First-principles data

DFT-HSE06 run on Ba5Nb2O9(O2) [C2/c, #15], (110) surface plane, half a layer of Ba4O2 termination above O, from the bulk band edges finished: ionization energy = 4.53 eV
DFT-HSE06 run on K3LiSi4 [Pnma, #62], (001) surface plane, 2 K termination above KSi, from the bulk band edges finished: ionization energy = 2.70 eV
DFT-r2SCAN run on potassium pentafluoroantimonate(III) [Cmcm, #63], (130) surface plane, 2 F termination above KSb, from the bulk band edges finished: ionization energy = 6.34 eV
DFT-HSE06 run on BaMn2Si2O7 [C2/c], (110) surface, ending in O over O and O, from the bulk band edges finished: ionization energy = 6.04 eV
DFT-HSE06 run on chalcopyrite AGSe, (110) surface plane, Se termination above AgGa, from the bulk band edges finished: ionization energy = 6.01 eV
DFT-HSE06 run on PbS3 [P21/m, #11], (102) surface plane, Pb (out of PbS) termination above S (out of PbS) and S, from the bulk band edges finished: ionization energy = 4.60 eV
DFT-r2SCAN run on lithium orthotantalate [P2/c, #13], (11-1) surface plane, Li2O termination above LiO, 2 O, LiTa, 2 O, Ta and LiO, from the bulk band edges finished: ionization energy = 6.55 eV
r2SCAN+U run on SrMn(CO3)2 [R-3, #148], (01-12) surface plane, half a layer of O termination above C, O, half a layer of O and SrMn, from the bulk band edges finished: ionization energy = 6.47 eV
r2SCAN+rVV10 run on ScInS3 [Cmc21, #36], (010) surface plane, S termination above InS, from the bulk band edges finished: ionization energy = 6.50 eV
r2SCAN+rVV10 run on In2ZrF6 [C2/m, #12], (001) surface plane, In termination above 2 F, from the bulk band edges finished: ionization energy = 5.37 eV
DFT-HSE06 run on InAl3P4 [P-43m], (110) surface, ending in P over 2 Al, from the bulk band edges finished: ionization energy = 6.13 eV
DFT-r2SCAN run on BiCuO3 [Pnma], (001) surface, ending in half a plane of Bi2Cu2 over O, 2 O, 2 O, O, Bi2Cu2 and O, from the bulk band edges finished: ionization energy = 6.08 eV
r2SCAN+U run on Co3Sb4O6F6 [R3, #146], (02-21) surface plane, half a layer of O2F2 termination above Sb, from the bulk band edges finished: ionization energy = 6.26 eV
DFT-HSE06 run on C2H6K3O8P [P-1, #2], (1-10) surface plane, H (out of HO) termination above half a layer of H2O2, O (out of HO), H (out of HO), K, half a layer of H2O2, KH, O (out of HO) and O, from the bulk band edges finished: ionization energy = 6.38 eV
DFT-HSE06 run on yavapaiite-type BaZr(PO4)2, (001) surface plane, half a layer of Ba termination above O, from the bulk band edges finished: ionization energy = 5.48 eV
DFT-HSE06 run on pseudocubic Si3P4 [P-43m, #215], (100) surface plane, half a layer of Si termination above 2 P, from the bulk band edges finished: ionization energy = 5.53 eV